reaction [Hf(C₅H₇O₂)(OH)(H₂O)₄]²⁺ + C₅H₈O₂ ⇌ [Hf(C₅H₇O₂)₂(H₂O)₄]²⁺ + H₂O in aqueous solution, ligand, in any protonation state: acetylacetonate | PBE0-D3(BJ)/SMD//B3LYP-D4 with 12 explicit outer waters (remark: not checked against measurements, and ωB97M-V/SMD's mean absolute error on binding constants is 2.5 log units) | decimal logarithm of the equilibrium constant K at 25 °C 2.8
[Zr(OH)₄(H₂O)₂](aq) + C₄H₆O₄ ⇌ [Zr(C₄H₄O₄)(OH)₂(H₂O)₂](aq) + 2 H₂O, ligand, in any protonation state: succinate | DLPNO-CCSD(T)/CBS//B3LYP-D4 plus ωB97M-V/SMD solvation with no outer waters (remark: not checked against measurements, and ωB97M-V/SMD's mean absolute error on binding constants is 9.3 log units) | decimal logarithm of the equilibrium constant K at 25 °C 7.3
the aqueous equilibrium [Ge(OH)4] + C4H6O5 ⇌ [Ge(C4H5O5)(OH)3] + H2O, ligand, in any protonation state: L-malate | LC-ωPBE-D3(BJ)/SMD//B3LYP-D4 with no outer waters (remark: not checked against measurements, and ωB97M-V/SMD's mean absolute error on binding constants is 9.3 log units) | decimal logarithm of the equilibrium constant K at 25 °C -3.0
reaction [Hf(H₃SiO₄)(OH)(H₂O)₅]²⁺ + H₄SiO₄ ⇌ [Hf(H₃SiO₄)₂(H₂O)₆]²⁺ in aqueous solution, ligand, in any protonation state: silicate | PBE0-D3(BJ)/SMD//B3LYP-D4 with 12 explicit outer waters (remark: not checked against measurements, and ωB97M-V/SMD's mean absolute error on binding constants is 2.5 log units) | decimal logarithm of the equilibrium constant K at 25 °C 0.4
the aqueous equilibrium [WO4]²⁻ + C7H6O3 ⇌ [WO2(C7H4O3)(OH)2]²⁻, ligand, in any protonation state: salicylate | ωB97M-V/SMD//B3LYP-D4 with 12 explicit outer waters plus a DLPNO-CCSD(T) correction found without them (remark: not checked against measurements, and ωB97M-V/SMD's mean absolute error on binding constants is 2.5 log units) | decimal logarithm of the equilibrium constant K at 25 °C 5.8
the aqueous equilibrium [Ge(C2O4)2(OH)2]²⁻ + C2H2O4 ⇌ [Ge(C2O4)3]²⁻ + 2 H2O, ligand, in any protonation state: oxalate | LC-ωPBE-D3(BJ)/SMD//B3LYP-D4 with no outer waters (remark: not checked against measurements, and ωB97M-V/SMD's mean absolute error on binding constants is 9.3 log units) | decimal logarithm of the equilibrium constant K at 25 °C 9.5
aqueous complexation reaction [Ge(OH)₆]²⁻ + C₂H₅NO₂ = [Ge(C₂H₃NO₂)(OH)₄]²⁻ + 2 H₂O, ligand, in any protonation state: acetohydroxamate | ωB97M-V/SMD//B3LYP-D4 with 12 explicit outer waters plus a DLPNO-CCSD(T) correction found without them (remark: not checked against measurements, and ωB97M-V/SMD's mean absolute error on binding constants is 2.5 log units) | decimal logarithm of the equilibrium constant K at 25 °C 10.3
aqueous complexation reaction [TiO(OH)₄]²⁻ + C₃H₆O₃ = [TiO(C₃H₄O₃)(OH)₂]²⁻ + 2 H₂O, ligand, in any protonation state: L-lactate | LC-ωPBE-D3(BJ)/SMD//B3LYP-D4 with no outer waters (remark: not checked against measurements, and ωB97M-V/SMD's mean absolute error on binding constants is 9.3 log units) | decimal logarithm of the equilibrium constant K at 25 °C 16.3
[NbO(OH)₃(H₂O)₂](aq) + C₁₀H₁₆N₂O₈ ⇌ [NbO(C₁₀H₁₃N₂O₈)(H₂O)](aq) + 4 H₂O, ligand, in any protonation state: ethylenediaminetetraacetate | LC-ωPBE-D3(BJ)/SMD//B3LYP-D4 with no outer waters (remark: not checked against measurements, and ωB97M-V/SMD's mean absolute error on binding constants is 9.3 log units) | decimal logarithm of the equilibrium constant K at 25 °C 17.6
conversion of [WO₃(OH)]⁻ and C₂H₆O₂ into [WO₂(C₂H₄O₂)(OH)(H₂O)]⁻ in water, ligand, in any protonation state: ethylene glycol | ωB97M-V/SMD//B3LYP-D4 with 12 explicit outer waters (remark: not checked against measurements, and ωB97M-V/SMD's mean absolute error on binding constants is 2.5 log units) | decimal logarithm of the equilibrium constant K at 25 °C 4.2 | standard Gibbs free energy of reaction at 25 °C -24.0 kJ/mol
reaction [NbO(C₂H₃O₂)(OH)₂(H₂O)₂] + C₂H₄O₂ ⇌ [NbO(C₂H₃O₂)(C₂H₄O₂)(OH)₂(H₂O)] + H₂O in aqueous solution, ligand, in any protonation state: acetate | PBE0-D3(BJ)/SMD//B3LYP-D4 with 12 explicit outer waters (remark: not checked against measurements, and ωB97M-V/SMD's mean absolute error on binding constants is 2.5 log units) | decimal logarithm of the equilibrium constant K at 25 °C -2.0
the aqueous equilibrium [CrO2(OH)2] + C2H5NO2 ⇌ [CrO3(C2H5NO2)] + H2O, ligand, in any protonation state: glycinate | ωB97M-V/SMD//B3LYP-D4 with no outer waters (remark: not checked against measurements, and ωB97M-V/SMD's mean absolute error on binding constants is 9.3 log units) | decimal logarithm of the equilibrium constant K at 25 °C 2.8 | standard Gibbs free energy of reaction at 25 °C -15.7 kJ/mol
the aqueous equilibrium [Sb(OH)3] + C10H16N2O8 ⇌ [Sb(C10H13N2O8)] + 3 H2O, ligand, in any protonation state: ethylenediaminetetraacetate | ωB97M-V/SMD//B3LYP-D4 with 12 explicit outer waters (remark: not checked against measurements, and ωB97M-V/SMD's mean absolute error on binding constants is 2.5 log units) | decimal logarithm of the equilibrium constant K at 25 °C 6.7 | standard Gibbs free energy of reaction at 25 °C -38.1 kJ/mol